DFT results

compound	symmetry	theory	remark	energy of mixing from Ag and Pt in the Fm-3m structure [meV/atom]
AgPt	P4/mmm	SevenNet-l3i5 (machine-learned potential)	doubtful: the cell and its end members may not have kept one structure	26.14